## Cs2F6NaPu [#225]
r²SCAN shifted to the HSE06 gap results
direct absorption edge (α = 10 μm⁻¹): 6.57 eV
absorption coefficient at 589 nm from direct transitions: 0.00 per μm
ideal solar cell efficiency for a 0.5 μm thick absorber with direct absorption only: 0.0 %

## F6MnPb [#225]
r²SCAN+U shifted to the HSE06 gap results
direct absorption edge (α = 10 μm⁻¹): 3.97 eV
absorption coefficient at 589 nm from direct transitions: 0.00 per μm
ideal solar cell efficiency for a 0.5 μm thick absorber with direct absorption only: 0.1 %

## ZnVSF5 [P-1]
r²SCAN+U shifted to the HSE06 gap results
direct absorption edge (α = 10 μm⁻¹): 1.76 eV
ideal solar cell efficiency for a 0.5 μm thick absorber with direct absorption only: 19.1 %

## Cl6PuRbSc [#163]
r²SCAN+rVV10 shifted to the HSE06 gap results
direct absorption edge (α = 10 μm⁻¹): 1.12 eV